{"formula": "BSiAsN4", "sg": "R3", "case": "on the lattice of BSiPN4", "xc": "HSE06 hybrid DFT", "computed direct band gap [eV]": 6.277}